Task: estimate the TM result for intermetallic HfAuGa (F-43m, no. 216) (+2% equibiaxial strain in (001)).
Answer: calculated band gap Eg 0.31 eV